Calculated properties

formula; space group; theory; remark; result
SrMoON₂; P1, #1; GW (G0W0@r²SCAN); -; computed band gap 1.8 eV
Ag₂Au₉Al₄; P3̄m1, #164; DFT-r2SCAN; -; "interband contribution to ε_2 at 3 eV 6.4; interband contribution to ε_2 at 5 eV 4.4"
Mg₂Ir₂Ga; P4/mbm, #127; DFT-r2SCAN; -; "mean Mg Bader volume 5.9 Å3; mean Ir Bader volume 28.2 Å3; mean Ga Bader volume 15.6 Å3"
Ru4RhGa5; P4/mmm; DFT-r2SCAN; -; "volume-specific absorption cross-section σ_abs/V of a small sphere in H₂O (400–700 nm) 18 μm²/μm³; volume-specific absorption cross-section σ_abs/V of a small sphere in H₂O (700–1350 nm) 9.6 μm²/μm³"
RbKPtSe₂; Imm2, #44; r²SCAN+rVV10; -; "formation energy relative to the convex hull 6 meV per atom; E_coh per atom 3.71 eV/atom; density 5.74 g/cm^3; ΔE_f with SOC -1.038 eV/atom"
Ru₂AlSn; P4/mmm, #123; DFT-r2SCAN; -; enthalpy of formation -0.4 eV/atom
Ba4Pd3Ag; Pmm2; DFT-r2SCAN; -; "Ba 5d PDOS at E_F (states/eV/Ba atom) 0.50; Pd 4d PDOS at E_F (states/eV/Pd atom) 0.070; Ag 4d PDOS at E_F (states/eV/Ag atom) 0.018"
HfPdPtCu; I4̄m2, #119; DFT-r2SCAN; -; bulk modulus B_0 198 GPa
EuYTl2; P4/mmm; DFT-r2SCAN; -; "unscreened Drude ħω_p 4.27 eV; minimum principal-axis bare plasma energy ħω_p,min 3.80 eV; position of the lowest plasmon resonance 10.65 eV; plasmonic quality factor −ε_1/ε_2 at 633 nm 0.24; fraction of incident sunlight absorbed by an opaque specimen 39 %; VLT (10 nm film) 22 %"
Na₂CePrS₄; P2/m, #10; DFT-r2SCAN; 4f levels left out; "formation energy relative to the convex hull 0.0 meV per atom; density 3.79 g/cm^3; net moment μ_net not counting the praseodymium 4f electrons 1 μB per formula unit"
LiPdCd; P3m1, #156; DFT-r2SCAN; -; "real permittivity ε′ at 633 nm -7.0; optical dielectric constant (imaginary part, 633 nm) 15"
CrTiO₄; P2/c, #13; r²SCAN+U shifted to the HSE06 gap; -; "n(0) 2.87; high-frequency relative permittivity 8.22; n(589 nm) 2.81; optical birefringence (λ → ∞) 0.797; Δn at 589 nm 0.471; lowest photon energy with direct absorption coefficient α_dir ≥ 1 μm⁻¹ 1.76 eV"